First-principles data

Task: estimate the r²SCAN result for Al-substituting P at the [001] symmetric tilt Σ5 (310) grain boundary in CsCl-type RuAl (one solute per 0.84 nm² of boundary area) (remark: not checked against measurements).
Answer: min E_seg vs. substitutional solute in bulk RuAl (E_seg < 0: segregation favored) -0.61 eV